Computed values

hybrid DFT (HSE06) run on PtNiBa2O6 in #156 (remark: doubtful: it includes the strain energy of another functional's geometry) finished: formation energy = -1.68 eV per atom
r2SCAN+SOC run on Mo3Zr2Si4 in #14 finished: DOS within ~0.4 eV of EF = 0.545 states/eV per atom
hybrid DFT (HSE06) run on La2Cu4AlSn3 in P-4m2, neutral Cu vacancy (site 2 of 3), 30-atom cell, from the pure elements (remark: doubtful: it includes the strain energy of another functional's geometry) finished: E_f = 0.90 eV
hybrid DFT (HSE06) run on Li2SnF6 in P42/mnm finished: computed band gap = 7.67 eV
DFT (r2SCAN) run on α-PbO2-type SnO2 in Pbcn finished: formation energy = -1.85 eV per atom [observed: SnO2 (tetragonal, P42/mnm): formation enthalpy = -1.9956 eV/atom (298 K)]
PBEsol+DMFT run on Mn2SrF6 in #162, neutral interstitial Li (Li_i), 27-atom supercell finished: largest screened d-shell local moment in the paramagnetic phase = 4.926 μB, maximum equal-time d-shell moment = 4.933 μB
hybrid DFT (HSE06) run on Cu2Ag in #139, (1 1 0) slab, 5.7-Å-thick slab finished: computed band gap = 0.00 eV
DFT (r2SCAN) run on Li2TiTeO6 in R3 finished: atomic volume = 10.6 Å³ per atom
hybrid DFT (HSE06) run on CoRb2I4 in #11, neutral vacancy on the I sublattice (V_I) (site 1 of 3), 28-atom supercell (remark: doubtful) finished: computed largest gap near EF = 1.447 eV
optB88-vdW run on LaBaTe2 in #160, substitutional Sr impurity at the Ba site (Sr_Ba), 1/7 substitution (remark: doubtful: it includes the strain energy of another functional's geometry) finished: ΔE_sub = 0.25 eV
v2-sregTM run on ordered NaCl0.8Br0.2 in #12, (1 1 0) slab, 11.4-Å-thick slab finished: computed lowest direct band-gap energy E_dir = 4.538 eV
PET-OMAD-S (machine-learned potential) run on Cu5Pt in #10, (0 0 1) slab, 6.2-Å-thick slab finished: surface energy σ = 1.78 J m-2